At the r²SCAN level, AgSbF6 (space group R-3) (remark: without LO-TO splitting) shows a highest-frequency Γ mode without LO–TO splitting of 631 cm⁻¹. According to r²SCAN, MgGaAlS4 (space group I-4) has an rms displacement of Mg along c at 298 K of 0.129 angstrom, an rms displacement of Mg perpendicular to c at 298 K of 0.106 angstrom, an rms displacement of Ga along c at 298 K of 0.102 angstrom, an rms displacement of Ga perpendicular to c at 298 K of 0.096 angstrom, an rms displacement of Al along c at 298 K of 0.095 angstrom and an rms displacement of Al perpendicular to c at 298 K of 0.103 angstrom. According to r2SCAN+U, BiNiO3 (space group P-1) (at 600 K) has a median mean free path (MFP) of heat-conducting phonons of 18 nm, a median heat-carrier speed of 2.5 km s⁻¹ and a median lifetime of heat-carrying phonons of 5.7 ps. According to r²SCAN, Cu3GaAl2Se6 (space group C2) (remark: signs depend on the cell's orientation) has a piezoelectric modulus d34 of 0.8 pC/N and a piezoelectric modulus d36 of 0.5 pC/N.